Computed values

Al2 Se2 Te2 Zn1 (C2) (for T = 600 K) was studied in r2SCAN+rVV10, where its third-order anharmonic force in classically sampled thermal configurations as a percent of the harmonic force equals 26, its percentage contribution of four-phonon processes to the scattering of heat-carrying phonons equals 15 and its wave-like tunneling share of κ$_{L}$ in percent equals 3. Within r2SCAN+rVV10, GaGeAsS (P3m1) (at 300 K) is found to have a third-order anharmonic force in classically sampled thermal configurations as a percent of the harmonic force of 16, a percentage contribution of four-phonon processes to the scattering of heat-carrying phonons of 8 and a wave-like tunneling share of κ$_{L}$ in percent of 0.00. Within r²SCAN, I6 O18 Pt1 Rb2 (R$\bar{3}$) (for T = 300 K) is found to have a third-order anharmonic force in classically sampled thermal configurations as a percent of the harmonic force of 16, a percentage contribution of four-phonon processes to the scattering of heat-carrying phonons of 10 and a wave-like tunneling share of κ$_{L}$ in percent of 23. Within r2SCAN+rVV10, Ge1 K3 Se3 (C2/m) (for T = 300 K) is found to have a third-order anharmonic force in classically sampled thermal configurations as a percent of the harmonic force of 24, a percentage contribution of four-phonon processes to the scattering of heat-carrying phonons of 12 and a wave-like tunneling share of κ$_{L}$ in percent of 30. Within r²SCAN, 4H-ZnSe (for T = 300 K) is found to have a third-order anharmonic force in classically sampled thermal configurations as a percent of the harmonic force of 21, a percentage contribution of four-phonon processes to the scattering of heat-carrying phonons of 15 and a wave-like tunneling share of κ$_{L}$ in percent of 1. Within r2SCAN+U, Co1 Ni1 O6 Y2 (P2$_{1}$/c) (for T = 300 K) is found to have a third-order anharmonic force in classically sampled thermal configurations as a percent of the harmonic force of 15, a percentage contribution of four-phonon processes to the scattering of heat-carrying phonons of 4 and a wave-like tunneling share of κ$_{L}$ in percent of 7. Within r²SCAN, Ca1 O2 Sr1 (I4$_{1}$/amd) (for T = 300 K) is found to have a third-order anharmonic force in classically sampled thermal configurations as a percent of the harmonic force of 14, a percentage contribution of four-phonon processes to the scattering of heat-carrying phonons of 9 and a wave-like tunneling share of κ$_{L}$ in percent of 5. Al2 O7 Si2 (C2/c) (for T = 600 K) was studied in r²SCAN, where its third-order anharmonic force in classically sampled thermal configurations as a percent of the harmonic force equals 17, its percentage contribution of four-phonon processes to the scattering of heat-carrying phonons equals 13 and its wave-like tunneling share of κ$_{L}$ in percent equals 10. VAs2O7 (P21) (at 600 K) was studied in r2SCAN+U, where its third-order anharmonic force in classically sampled thermal configurations as a percent of the harmonic force equals 21, its percentage contribution of four-phonon processes to the scattering of heat-carrying phonons equals 29 and its wave-like tunneling share of κ$_{L}$ in percent equals 42. La1 Lu1 O3 (R$\bar{3}$) (for T = 300 K) was studied in r²SCAN, where its third-order anharmonic force in classically sampled thermal configurations as a percent of the harmonic force equals 15, its percentage contribution of four-phonon processes to the scattering of heat-carrying phonons equals 4 and its wave-like tunneling share of κ$_{L}$ in percent equals 5. Within r2SCAN+U, Cr2 F6 Sr1 (C2/m) (for T = 300 K) is found to have a third-order anharmonic force in classically sampled thermal configurations as a percent of the harmonic force of 23, a percentage contribution of four-phonon processes to the scattering of heat-carrying phonons of 17 and a wave-like tunneling share of κ$_{L}$ in percent of 23. Sr2ScSbO6 (P21/c) (at 300 K) was studied in r²SCAN, where its third-order anharmonic force in classically sampled thermal configurations as a percent of the harmonic force equals 14, its percentage contribution of four-phonon processes to the scattering of heat-carrying phonons equals 13 and its wave-like tunneling share of κ$_{L}$ in percent equals 15. Ag1 F5 Si1 (C2/c) (for T = 300 K) was studied in r²SCAN, where its third-order anharmonic force in classically sampled thermal configurations as a percent of the harmonic force equals 15, its percentage contribution of four-phonon processes to the scattering of heat-carrying phonons equals 21 and its wave-like tunneling share of κ$_{L}$ in percent equals 25. Co21Sn2B6 (Fm-3m) (at 600 K) was studied in r²SCAN, where its third-order anharmonic force in classically sampled thermal configurations as a percent of the harmonic force equals 24, its percentage contribution of four-phonon processes to the scattering of heat-carrying phonons equals 8 and its wave-like tunneling share of κ$_{L}$ in percent equals 16. Pd1 Se2 (C2/c) (for T = 600 K) was studied in r²SCAN, where its third-order anharmonic force in classically sampled thermal configurations as a percent of the harmonic force equals 24, its percentage contribution of four-phonon processes to the scattering of heat-carrying phonons equals 14 and its wave-like tunneling share of κ$_{L}$ in percent equals 2. Within r2SCAN+U, Au1 Co1 O2 (R$\bar{3}$m) (for T = 600 K) is found to have a third-order anharmonic force in classically sampled thermal configurations as a percent of the harmonic force of 18, a percentage contribution of four-phonon processes to the scattering of heat-carrying phonons of 13 and a wave-like tunneling share of κ$_{L}$ in percent of 0.00.